Computed values

According to PBEsol, Cs2RbHg12As9 (No. 65) has an electronic DOS in a window of about ±0.4 eV centered on the Fermi energy of 0.363 states/eV per atom.

According to r2SCAN+SOC, Ti2Ru7 (No. 69) (+0.5% [001] uniaxial strain) has an electronic DOS in a window of about ±0.2 eV centered on the Fermi energy of 1.205 states/eV per atom.